WC predicts that trigonal PtSbSe (P3m1) (remark: doubtful: it includes the strain energy of another functional's geometry) has an energy difference ΔE with respect to the P213 phase of 78.52 meV atom⁻¹.

DFT-r2SCAN gives hexagonal iron monosilicide (P63/mmc) (starting from the wurtzite structure) (remark: doubtful: it includes the strain energy of another functional's geometry) an energy difference ΔE with respect to the P213 phase of 655.0 meV atom⁻¹.